compound, space group, theory, result
La2CrTaN5, P21, DFT-r2SCAN, DOS effective mass md* of the conduction band 0.96 m₀; CB effective density of states at 300 K 2.4e+19 cm^-3; ΔE to next CB (same spin) 0.50 eV; valence-band hole effective mass 4.5 m₀; valence band DOS mass 6.1 m₀; effective density of states for holes at T = 300 K 3.7e+20 cm^-3
K4Sm3TbTe8, R-3m, r2SCAN+rVV10, DOS effective mass md* of the conduction band 1.0 m₀; CB effective density of states at 300 K 2.7e+19 cm^-3; gap to the next-higher conduction band 0.01 eV; valence-band hole effective mass 0.52 m₀; valence band DOS mass 1.0 m₀; effective density of states for holes at T = 300 K 2.5e+19 cm^-3
LiAgPo, F-43m, r2SCAN+rVV10, DOS effective mass md* of the conduction band 0.022 m₀; CB effective density of states at 300 K 8.2e+16 cm^-3; gap to the next-higher conduction band 3.58 eV; valence-band hole effective mass 0.42 m₀; valence band DOS mass 1.3 m₀; effective density of states for holes at T = 300 K 3.7e+19 cm^-3
MnTi(PO4)2, R3, r2SCAN+U, DOS effective mass md* of the conduction band 14 m₀; CB effective density of states at 300 K 1.4e+21 cm^-3; ΔE to next CB (same spin) 0.07 eV; energy separation to the opposite-spin conduction band minimum 0.00 eV; valence-band hole effective mass 46 m₀; valence band DOS mass 17 m₀
TlPbSbBr6, P-31c, r2SCAN+rVV10, DOS effective mass md* of the conduction band 2.5 m₀; CB effective density of states at 300 K 9.7e+19 cm^-3; gap to the next-higher conduction band 0.00 eV; valence-band hole effective mass 0.61 m₀; valence band DOS mass 0.58 m₀; effective density of states for holes at T = 300 K 1.1e+19 cm^-3
C10H11F4N3O6, C2, r2SCAN+rVV10, DOS effective mass md* of the conduction band 10 m₀; CB effective density of states at 300 K 8.1e+20 cm^-3; gap to the next-higher conduction band 0.03 eV; valence-band hole effective mass 12 m₀; valence band DOS mass 9.0 m₀; effective density of states for holes at T = 300 K 6.7e+20 cm^-3
RbKZrO3, C2/c, DFT-r2SCAN, DOS effective mass md* of the conduction band 0.50 m₀; CB effective density of states at 300 K 8.9e+18 cm^-3; gap to the next-higher conduction band 1.32 eV; valence-band hole effective mass 3.7 m₀; valence band DOS mass 6.5 m₀; effective density of states for holes at T = 300 K 4.1e+20 cm^-3
Li4Pa3Se8, R-3m, r2SCAN+rVV10, DOS effective mass md* of the conduction band 17 m₀; CB effective density of states at 300 K 1.7e+21 cm^-3; ΔE to next CB (same spin) 0.01 eV; valence band DOS mass 20 m₀; effective density of states for holes at T = 300 K 2.2e+21 cm^-3; energy offset ΔE to the next same-spin valence band 0.06 eV